{"compound": "SrB2PbO6", "space_group": "#148", "method": "r2SCANh", "computed minimum direct energy gap [eV]": 4.200}
{"compound": "Hg2Cd2S3Se", "space_group": "#25", "method": "GGA-PBEsol", "remark": "doubtful: the gap is so narrow that the bands may be crossed or inverted", "computed minimum direct energy gap [eV]": 0.031}
{"compound": "AsS3F", "space_group": "#7", "method": "r2SCANh", "computed minimum direct energy gap [eV]": 2.514}
{"compound": "Ga2Se2Te", "space_group": "I41md", "system": "-1.5% biaxial strain in the (001) plane", "method": "evGW0@r2SCAN", "computed minimum direct energy gap [eV]": 3.087}
{"compound": "ordered Mg0.5Cd0.5S", "space_group": "#123", "system": "at 12 GPa", "method": "r²SCAN", "computed minimum direct energy gap [eV]": 2.418}
{"compound": "silicon disulfide (SiS2)", "space_group": "#164", "system": "on the lattice of SiSe2", "method": "HSE06+D3(BJ)", "computed minimum direct energy gap [eV]": 2.703, "median optical transition energy [eV]": 7.023}
{"compound": "sodium oxide (Na2O)", "space_group": "#62", "method": "GGA-PBEsol", "computed minimum direct energy gap [eV]": 1.882}
{"compound": "SrPbW2O8", "space_group": "#82", "system": "on the lattice of BaSrW2O8", "method": "GAM", "computed minimum direct energy gap [eV]": 4.056}